Relaxed structures from a DFT study of CH3CCHC(CH3)O adsorbed on Al-terminated NiAl(100)

They can include metastable forms and reference structures, such as a clean host or a free molecule. Learned potentials proposed many of the starting structures, and made any amorphous part.

A slab (Al48C5H7Ni36O), relaxed in rev-vdW-DF2 with the first 48 atoms held:
97
Lattice="10.3862 0 0 -3.9947 9.5872 0 0 0 27.5" pbc="T T F"
Al 1.997 0.4 6
Al 5.992 1.198 6
Al -0.399 1.997 6
Al 3.595 2.796 6
Al 7.59 3.595 6
Al 1.198 4.394 6
Al 5.193 5.193 6
Al -1.198 5.992 6
Al 2.796 6.791 6
Al 6.791 7.59 6
Al 0.399 8.389 6
Al 4.394 9.188 6
Ni 0 0 7.44
Ni 3.995 0.799 7.44
Ni 7.989 1.598 7.44
Ni 1.598 2.397 7.44
Ni 5.593 3.196 7.44
Ni -0.799 3.995 7.44
Ni 3.196 4.794 7.44
Ni 7.19 5.593 7.44
Ni 0.799 6.392 7.44
Ni 4.794 7.19 7.44
Ni -1.598 7.989 7.44
Ni 2.397 8.788 7.44
Al 1.997 0.4 8.881
Al 5.992 1.198 8.881
Al -0.399 1.997 8.881
Al 3.595 2.796 8.881
Al 7.59 3.595 8.881
Al 1.198 4.394 8.881
Al 5.193 5.193 8.881
Al -1.198 5.992 8.881
Al 2.796 6.791 8.881
Al 6.791 7.59 8.881
Al 0.399 8.389 8.881
Al 4.394 9.188 8.881
Ni 0 0 10.321
Ni 3.995 0.799 10.321
Ni 7.989 1.598 10.321
Ni 1.598 2.397 10.321
Ni 5.593 3.196 10.321
Ni -0.799 3.995 10.321
Ni 3.196 4.794 10.321
Ni 7.19 5.593 10.321
Ni 0.799 6.392 10.321
Ni 4.794 7.19 10.321
Ni -1.598 7.989 10.321
Ni 2.397 8.788 10.321
Al -0.394 1.991 11.741
Al 2.005 0.413 11.784
Al 5.984 1.204 11.785
Al 3.62 2.802 11.805
Al 7.566 3.587 11.756
Al 1.22 4.419 11.756
Al 5.188 5.166 11.801
Al -1.198 6.016 11.75
Al 2.81 6.758 11.762
Al 6.784 7.59 11.784
Al 0.369 8.397 11.751
Al 4.398 9.175 11.772
Ni -0.789 4.018 13.12
Ni 2.353 8.731 13.103
Ni 7.993 1.594 13.176
Ni 1.581 2.455 13.193
Ni 7.198 5.556 13.194
Ni 10.374 0.018 13.264
Ni 4.055 0.804 13.345
Ni 3.199 4.801 13.323
Ni 0.802 6.437 13.281
Ni 4.778 7.189 13.321
Ni -1.603 8.011 13.277
Ni 5.63 3.087 13.423
Al 1.959 0.459 14.596
Al -0.404 2.058 14.564
Al 7.666 3.575 14.603
Al 1.158 4.42 14.6
Al 5.238 5.174 14.629
Al -1.219 5.954 14.565
Al 6.812 7.57 14.625
Al 0.34 8.407 14.636
Al 4.42 9.226 14.637
Al 3.559 2.786 14.661
Al 2.799 6.841 14.656
Al 6.117 1.02 14.771
C 3.169 9.537 16.205
O 0.43 8.181 16.432
C 2.8 8.142 16.658
C 1.521 7.657 16.951
H 8.084 1.717 17.124
H 3.588 7.642 17.246
C 7.671 0.736 17.421
H 0.647 5.749 17.422
C 1.293 6.511 17.889
H 8.473 0.193 17.957
H 6.863 0.925 18.151
H 2.232 6.05 18.221
H 0.749 6.895 18.768

A slab (Al48C5H7Ni36O), relaxed in rev-vdW-DF2 with the first 48 atoms held:
97
Lattice="10.3862 0 0 -3.9947 9.5872 0 0 0 27.5" pbc="T T F"
Al 1.997 0.4 6
Al 5.992 1.198 6
Al -0.399 1.997 6
Al 3.595 2.796 6
Al 7.59 3.595 6
Al 1.198 4.394 6
Al 5.193 5.193 6
Al -1.198 5.992 6
Al 2.796 6.791 6
Al 6.791 7.59 6
Al 0.399 8.389 6
Al 4.394 9.188 6
Ni 0 0 7.44
Ni 3.995 0.799 7.44
Ni 7.989 1.598 7.44
Ni 1.598 2.397 7.44
Ni 5.593 3.196 7.44
Ni -0.799 3.995 7.44
Ni 3.196 4.794 7.44
Ni 7.19 5.593 7.44
Ni 0.799 6.392 7.44
Ni 4.794 7.19 7.44
Ni -1.598 7.989 7.44
Ni 2.397 8.788 7.44
Al 1.997 0.4 8.881
Al 5.992 1.198 8.881
Al -0.399 1.997 8.881
Al 3.595 2.796 8.881
Al 7.59 3.595 8.881
Al 1.198 4.394 8.881
Al 5.193 5.193 8.881
Al -1.198 5.992 8.881
Al 2.796 6.791 8.881
Al 6.791 7.59 8.881
Al 0.399 8.389 8.881
Al 4.394 9.188 8.881
Ni 0 0 10.321
Ni 3.995 0.799 10.321
Ni 7.989 1.598 10.321
Ni 1.598 2.397 10.321
Ni 5.593 3.196 10.321
Ni -0.799 3.995 10.321
Ni 3.196 4.794 10.321
Ni 7.19 5.593 10.321
Ni 0.799 6.392 10.321
Ni 4.794 7.19 10.321
Ni -1.598 7.989 10.321
Ni 2.397 8.788 10.321
Al 1.987 0.409 11.756
Al 5.971 1.181 11.769
Al -0.414 2.031 11.785
Al 3.591 2.765 11.763
Al 7.606 3.631 11.779
Al 1.194 4.367 11.774
Al 5.226 5.207 11.765
Al -1.189 5.981 11.784
Al 2.815 6.79 11.761
Al 6.78 7.589 11.753
Al 0.407 8.379 11.757
Al 4.374 9.195 11.772
Ni -1.619 8.001 13.142
Ni 10.376 0.012 13.227
Ni 7.919 1.653 13.195
Ni 5.592 3.189 13.181
Ni 3.258 4.746 13.17
Ni 0.824 6.363 13.211
Ni 3.953 0.726 13.295
Ni 1.599 2.339 13.286
Ni 7.262 5.657 13.338
Ni 4.833 7.216 13.279
Ni 2.351 8.768 13.305
Ni -0.805 4.09 13.406
Al 2.847 6.739 14.548
Al 5.954 1.21 14.62
Al -0.456 1.998 14.585
Al 3.62 2.778 14.607
Al 7.546 3.614 14.634
Al 1.282 4.366 14.568
Al 5.206 5.166 14.588
Al 6.77 7.617 14.634
Al 0.365 8.321 14.627
Al 4.359 9.253 14.575
Al 1.976 0.37 14.681
Al -1.152 6.104 14.798
O -3.306 7.975 16.326
C -0.428 7.234 16.367
C -2.333 8.953 16.604
H 1.373 6.029 16.767
C -1.009 8.43 16.839
H 0.245 0.854 17.311
C 0.668 6.705 17.283
H -0.396 9.04 17.526
C 1.163 0.351 17.654
H 1.262 7.513 17.75
H 1.916 1.121 17.878
H 0.212 6.119 18.099
H -3.079 9.395 18.583

A slab (Al48C5H7Ni36O), relaxed in rev-vdW-DF2 with the first 48 atoms held:
97
Lattice="10.3862 0 0 -3.9947 9.5872 0 0 0 27.5" pbc="T T F"
Al 1.997 0.4 6
Al 5.992 1.198 6
Al -0.399 1.997 6
Al 3.595 2.796 6
Al 7.59 3.595 6
Al 1.198 4.394 6
Al 5.193 5.193 6
Al -1.198 5.992 6
Al 2.796 6.791 6
Al 6.791 7.59 6
Al 0.399 8.389 6
Al 4.394 9.188 6
Ni 0 0 7.44
Ni 3.995 0.799 7.44
Ni 7.989 1.598 7.44
Ni 1.598 2.397 7.44
Ni 5.593 3.196 7.44
Ni -0.799 3.995 7.44
Ni 3.196 4.794 7.44
Ni 7.19 5.593 7.44
Ni 0.799 6.392 7.44
Ni 4.794 7.19 7.44
Ni -1.598 7.989 7.44
Ni 2.397 8.788 7.44
Al 1.997 0.4 8.881
Al 5.992 1.198 8.881
Al -0.399 1.997 8.881
Al 3.595 2.796 8.881
Al 7.59 3.595 8.881
Al 1.198 4.394 8.881
Al 5.193 5.193 8.881
Al -1.198 5.992 8.881
Al 2.796 6.791 8.881
Al 6.791 7.59 8.881
Al 0.399 8.389 8.881
Al 4.394 9.188 8.881
Ni 0 0 10.321
Ni 3.995 0.799 10.321
Ni 7.989 1.598 10.321
Ni 1.598 2.397 10.321
Ni 5.593 3.196 10.321
Ni -0.799 3.995 10.321
Ni 3.196 4.794 10.321
Ni 7.19 5.593 10.321
Ni 0.799 6.392 10.321
Ni 4.794 7.19 10.321
Ni -1.598 7.989 10.321
Ni 2.397 8.788 10.321
Al 5.96 1.204 11.732
Al -0.379 1.985 11.743
Al 7.571 3.61 11.743
Al 4.411 9.16 11.732
Al 2.014 0.393 11.803
Al 3.575 2.803 11.81
Al 1.222 4.39 11.761
Al 5.181 5.207 11.804
Al -1.211 6.012 11.761
Al 2.825 6.781 11.783
Al 6.805 7.573 11.811
Al 0.378 8.411 11.783
Ni 7.981 1.586 13.117
Ni -0.808 3.98 13.132
Ni 0.816 6.417 13.104
Ni 5.586 3.204 13.197
Ni 2.402 8.798 13.162
Ni -3.986 9.583 13.199
Ni 3.98 0.768 13.35
Ni 1.563 2.418 13.315
Ni 7.226 5.569 13.318
Ni 3.155 4.87 13.442
Ni 4.771 7.165 13.352
Ni -1.512 7.978 13.444
Al 6.019 1.221 14.502
Al 4.403 9.223 14.504
Al -0.469 1.989 14.592
Al 3.601 2.803 14.639
Al 7.609 3.527 14.593
Al 1.116 4.424 14.599
Al -1.135 5.925 14.603
Al 6.796 7.597 14.641
Al 1.95 0.422 14.664
Al 5.232 5.158 14.666
Al 2.727 6.883 14.78
Al 0.509 8.361 14.779
O -0.008 5.17 15.945
C 1.64 7.66 16.394
H 2.868 9.513 16.565
C 0.303 5.628 17.232
C 2.366 8.755 17.197
C 1.04 6.745 17.386
H 3.152 8.33 17.848
H 1.667 9.314 17.847
H 0.123 3.729 18.217
H -1.359 4.695 18.221
C -0.26 4.761 18.304
H 1.215 7.005 18.438
H -0.005 5.148 19.299

A slab (Al48C5H7Ni36O), relaxed in rev-vdW-DF2 with the first 48 atoms held:
97
Lattice="10.3862 0 0 -3.9947 9.5872 0 0 0 27.5" pbc="T T F"
Al 1.997 0.4 6
Al 5.992 1.198 6
Al -0.399 1.997 6
Al 3.595 2.796 6
Al 7.59 3.595 6
Al 1.198 4.394 6
Al 5.193 5.193 6
Al -1.198 5.992 6
Al 2.796 6.791 6
Al 6.791 7.59 6
Al 0.399 8.389 6
Al 4.394 9.188 6
Ni 0 0 7.44
Ni 3.995 0.799 7.44
Ni 7.989 1.598 7.44
Ni 1.598 2.397 7.44
Ni 5.593 3.196 7.44
Ni -0.799 3.995 7.44
Ni 3.196 4.794 7.44
Ni 7.19 5.593 7.44
Ni 0.799 6.392 7.44
Ni 4.794 7.19 7.44
Ni -1.598 7.989 7.44
Ni 2.397 8.788 7.44
Al 1.997 0.4 8.881
Al 5.992 1.198 8.881
Al -0.399 1.997 8.881
Al 3.595 2.796 8.881
Al 7.59 3.595 8.881
Al 1.198 4.394 8.881
Al 5.193 5.193 8.881
Al -1.198 5.992 8.881
Al 2.796 6.791 8.881
Al 6.791 7.59 8.881
Al 0.399 8.389 8.881
Al 4.394 9.188 8.881
Ni 0 0 10.321
Ni 3.995 0.799 10.321
Ni 7.989 1.598 10.321
Ni 1.598 2.397 10.321
Ni 5.593 3.196 10.321
Ni -0.799 3.995 10.321
Ni 3.196 4.794 10.321
Ni 7.19 5.593 10.321
Ni 0.799 6.392 10.321
Ni 4.794 7.19 10.321
Ni -1.598 7.989 10.321
Ni 2.397 8.788 10.321
Al -0.391 2.002 11.746
Al 0.403 8.36 11.749
Al 2.012 0.392 11.761
Al 6.019 1.225 11.763
Al 3.628 2.825 11.8
Al 7.547 3.597 11.771
Al 1.218 4.39 11.772
Al 5.165 5.178 11.816
Al -1.215 6.023 11.759
Al 2.773 6.747 11.785
Al 6.777 7.579 11.778
Al 4.407 9.204 11.757
Ni 4.067 0.782 13.144
Ni -0.85 4.046 13.075
Ni 1.625 2.393 13.211
Ni 4.722 7.21 13.206
Ni 2.416 8.786 13.159
Ni 0.036 0.015 13.252
Ni 8.036 1.661 13.276
Ni 7.196 5.552 13.309
Ni 0.754 6.298 13.318
Ni -1.605 7.987 13.261
Ni 5.644 3.208 13.405
Ni 3.094 4.734 13.472
Al 0.44 8.406 14.533
Al 2.072 0.39 14.599
Al 6.027 1.153 14.603
Al -0.346 1.964 14.553
Al 5.174 5.241 14.637
Al 2.744 6.816 14.631
Al 6.73 7.603 14.582
Al 4.383 9.2 14.583
Al 3.602 2.693 14.655
Al 0.996 4.269 14.711
Al -1.239 6.074 14.7
Al 7.705 3.6 14.772
O -0.051 3.159 15.94
C -1.451 3.494 16.52
C -1.169 5.988 16.692
H 8.587 1.372 16.965
C -1.337 4.779 17.265
H 0.025 7.676 17.345
H -1.71 7.978 17.36
C 8.62 2.352 17.47
C -0.952 7.199 17.555
H 7.628 2.513 17.922
H 9.37 2.298 18.279
H -1.351 4.691 18.366
H -0.975 6.952 18.63
